Computed values

Co (space group Fm-3m), adsorbed atomic H on the (111) surface, unreconstructed, with the B step (close-packed, with a triangular microfacet), on the vicinal (332) surface with terraces 11.3 Å wide, one H per 7.3 Å of step, with H in the terrace's middle, in an fcc hollow, bonded to 3 Co of the terrace by DFT-PBEsol => height h above the ideal (unrelaxed) terrace 0.95 Å, shortest hydrogen-cobalt distance 1.72 Å
Ir (space group Fm-3m), solute element W at the (111)-oriented free surface, unreconstructed, with the B step (close-packed, with a triangular microfacet), on the vicinal (332) surface with terraces 12.5 Å wide, one W per 8.1 Å of step, with W as an adatom on the terrace, in an fcc hollow by DFT-PBEsol => height h above the ideal (unrelaxed) terrace 1.73 Å, shortest tungsten-iridium distance 2.35 Å